r²SCAN with HSE06 band edges predicts that the Ge (110)–VPt$_{2}$ interface (remark: this method failed its lab check) has an electron barrier of 0.67 eV and a hole barrier of -0.01 eV.
r²SCAN+rVV10 with HSE06 band edges gives the orthorhombic V$_{6}$Si$_{5}$ (010)/tetragonal Ba$_{4}$Sb$_{2}$O (001) contact (remark: this method failed a lab check: a barrier's change between two metals on one substrate) an electron barrier of 0.14 eV and a hole barrier of 0.81 eV.
r²SCAN with HSE06 band edges gives TaSn2 on O-terminated diamond(001) (remark: this method failed its lab check) an electron barrier of 3.36 eV and a hole barrier of 1.94 eV.
r²SCAN with HSE06 band edges predicts that Co2Si on Si(111), with segregated Ge (remark: this method failed its lab check) has an electron barrier of 0.63 eV and a hole barrier of 0.49 eV.
r²SCAN+rVV10 with HSE06 band edges gives Ni (111) in contact with MgTiO$_{3}$ (0001) an electron barrier of 2.11 eV.
r²SCAN+rVV10 with HSE06 band edges gives monolayer PdSe$_{2}$ on a Pd (100) electrode (remark: this method failed a lab check: a barrier's change between two contacts, against spectra) an electron barrier of 0.964 eV and a hole barrier of 1.281 eV.
r²SCAN with HSE06 band edges predicts that the GaN (000-1)–NbZn$_{3}$ interface (remark: this method failed its lab check) has an electron barrier of 1.77 eV and a hole barrier of 1.38 eV.
r²SCAN with HSE06 band edges predicts that the AlN (10-10)–AuCu interface (remark: this method failed its lab check) has an electron barrier of 3.19 eV and a hole barrier of 2.42 eV.
r²SCAN with hybrid band edges predicts that amorphous Al0.5Zr0.5O1.27N0.32 on monolayer MoSe2 (remark: a learned potential made the glass; this method failed its lab check) has an electron barrier of 1.454 eV and a hole barrier of 1.669 eV.
When Ti on SiC (4H) is measured, the Schottky barrier for electrons is 1.3 eV (C-face, hydrogen-terminated before metallization, C-V) and the Schottky barrier for holes is 2.07 eV (1.2e+16 carriers per cm³, 300 K, p-type, C-V). r²SCAN with HSE06 band edges gives Ti on 4H-SiC(0001) (remark: this method failed its lab check) an electron barrier of 1.20 eV and a hole barrier of 1.94 eV.
r²SCAN+rVV10 with HSE06 band edges gives Pt (111) in contact with HfGeO$_{4}$ (001) an electron barrier of 2.50 eV.
r²SCAN with HSE06 band edges predicts that the Si (111)–Ta$_{2}$B interface (remark: this method failed its lab check) has an electron barrier of 0.51 eV and a hole barrier of 0.61 eV.
r²SCAN with HSE06 band edges gives the c-BN (110)–Cr$_{3}$Si interface (remark: this method failed its lab check) an electron barrier of 3.17 eV and a hole barrier of 2.61 eV.
r²SCAN with HSE06 band edges predicts that the diamond (110)–α-FeSi$_{2}$ interface (remark: this method failed its lab check) has an electron barrier of 4.37 eV and a hole barrier of 0.92 eV.
r²SCAN+rVV10 with HSE06 band edges predicts that monolayer antimonene on an Au (111) electrode (remark: this method failed a lab check: a barrier's change between two contacts, against spectra) has an electron barrier of 0.771 eV and a hole barrier of 0.698 eV.
r²SCAN with HSE06 band edges gives NbPd3 on GaN(0001) (remark: this method failed its lab check) an electron barrier of 1.44 eV and a hole barrier of 1.71 eV.